Calculated properties

ωB97M-V/SMD//B3LYP-D4 run on fourth transition state in the aqueous cleavage of the Si-N bond of Si(NH2)3-NHSi(NH2)3 (a cluster model of silicon nitride) by HF, 3 further explicit waters, etchant at 1 mol/L, associative path; at this point: Si-N breaks finished: Wiberg bond index of the Si–N bond to the leaving group = 0.09, partial charge on the central Si from IAO population analysis = 1.84 e, charge of the departing N atom in the intrinsic atomic orbital basis = -1.02 e
DFT-r2SCAN run on bcc Mo, Sn–vacancy pair (Sn_Mo–v_Mo), in the lowest-energy configuration along its migration path (remark: the same calculation in PBEsol missed its lab check) finished: lowest principal elastic dipole moment (positive sign: defect expands the lattice) = -6.7 eV, P2, elastic dipole tensor eigenvalue with P1 ≤ P2 ≤ P3 (positive for expansion) = -1.6 eV, elastic dipole tensor, max. principal value (> 0 for expansion) = -1.6 eV
r²SCAN ΔSCF on r²SCAN+rVV10 geometries run on bare NiSi(010), in the setting Pnma, whose b is the shortest axis, Ru atom (bonded to 4 O, and to Ni of the surface) of intact adsorbed RuO4, coverage 0.89 per nm² (remark: its lab check passed, but had no case like this; the thin slab distorts; the surface is metastable, as it has a lower form; partly dissociated, with a bond stretched by over 18%; its calibration, in a metal, may not carry over; at best metastable, as a reacted form is lower; about the mean of a spin-split line; less sure for a transition metal in a compound) finished: Ru 3d5/2 binding energy (referenced to the Fermi level, calibrated to one measured line) = 280.87 eV
DFT-r2SCAN run on amorphous oxide with a metal composition of In:Ga:Zn = 4:2:3, O atom (bonded to 2 In and 1 Ga; 2.62 Å from the defect) at an O vacancy holding two H (charge +2; as one H on metal and a hydroxyl; the missing O was bonded to 1 In, 1 Ga and 2 Zn; nearest metals Ga at 1.8 Å, Zn at 2.1 Å, In at 2.5 Å, Zn at 2.9 Å and Zn at 3.5 Å) (remark: such values missed their lab check; a learned potential made the glass) finished: ¹⁷O quadrupole coupling C_Q (eQV_zz/h) = -4.22 MHz, electric field gradient asymmetry parameter = 0.84